Calculations on a (10-10)-oriented surface of NiAs-type ScTe (P63/mmc, hexagonal) (7.0 Å film) with DFT-PBEsol yield a D(E) averaged from about 0.2 eV below to about 0.2 eV above EF of 0.682 states/eV per atom.
Calculations on a (110)-oriented surface of face-centered cubic Ru (5.4 Å film) with DFT-PBEsol yield a D(E) averaged from about 0.2 eV below to about 0.2 eV above EF of 1.439 states/eV per atom.
With DFT (LDA), we obtain for the (001) surface of C54 TiSi2 (Fddd) (8.5 Å film) a D(E) averaged from about 0.2 eV below to about 0.2 eV above EF of 0.740 states/eV per atom.
Calculations on a (10-10)-oriented surface of dhcp Pd (4.7 Å film) with rSCAN yield a D(E) averaged from about 0.2 eV below to about 0.2 eV above EF of 1.625 states/eV per atom.
Calculations on a (0001)-oriented surface of Mg3Au (P63/mmc, hexagonal) (12.8 Å film) with DFT-PBE (remark: doubtful) yield a D(E) averaged from about 0.2 eV below to about 0.2 eV above EF of 0.345 states/eV per atom.
With DFT-PBEsol, we obtain for a (10-10)-oriented surface of TiCrSb2 (P-3m1, trigonal) (7.0 Å film) a D(E) averaged from about 0.2 eV below to about 0.2 eV above EF of 0.676 states/eV per atom, a spin polarization around the Fermi energy of 3.25 % and a maximum local spin moment of 2.785 Bohr magnetons.
With DFT-PBEsol, we obtain for a (110)-oriented surface of CrFeCoZn (F-43m, cubic) (6.1 Å film) (remark: doubtful) a D(E) averaged from about 0.2 eV below to about 0.2 eV above EF of 1.052 states/eV per atom.
Calculations on a sheet of CoTe2 (P-3m1) (2 layers) with LDA (VWN) yield a D(E) averaged from about 0.2 eV below to about 0.2 eV above EF of 0.609 states/eV per atom.
With DFT (LDA), we obtain for AlB2-type NbB2 (P6/mmm, hexagonal) a D(E) averaged from about 0.2 eV below to about 0.2 eV above EF of 0.331 states/eV per atom and a mean magnitude of the group velocity on the Fermi surface of 8.337 10⁵ m/s.
With DFT (r2SCAN), we obtain for Ni2P (P-62m) a D(E) averaged from about 0.2 eV below to about 0.2 eV above EF of 0.554 states/eV per atom.
With DFT (r2SCAN), we obtain for a (010) slab of TiAl2 (about 12 Å thick, with Ir for the outermost Al) a D(E) averaged from about 0.2 eV below to about 0.2 eV above EF of 0.681 states/eV per atom.
With r²SCAN+SOC, we obtain for TiTaC2 (R-3m) a D(E) averaged from about 0.2 eV below to about 0.2 eV above EF of 0.268 states/eV per atom.
Calculations on a (001)-oriented surface of Co2Cu (C2/m, monoclinic) (11.3 Å film) with RPBE yield a D(E) averaged from about 0.2 eV below to about 0.2 eV above EF of 0.949 states/eV per atom, a spin polarization around the Fermi energy of -65.77 % and a maximum local spin moment of 1.827 Bohr magnetons.
Calculations on a (010)-oriented surface of MgAl4 (P-1, triclinic) (4.7 Å film) with DFT-PBEsol yield a D(E) averaged from about 0.2 eV below to about 0.2 eV above EF of 0.405 states/eV per atom.
Calculations on a (110)-oriented surface of Mn2NiZn (P4/mmm, tetragonal) (4.1 Å film) with DFT-PBE yield a D(E) averaged from about 0.2 eV below to about 0.2 eV above EF of 0.670 states/eV per atom, a spin polarization around the Fermi energy of -28.63 % and a maximum local spin moment of 3.757 Bohr magnetons.
With RPBE, we obtain for a (110)-oriented surface of TiGeSi (F222, orthorhombic) (4.3 Å film) (remark: doubtful) a D(E) averaged from about 0.2 eV below to about 0.2 eV above EF of 0.450 states/eV per atom.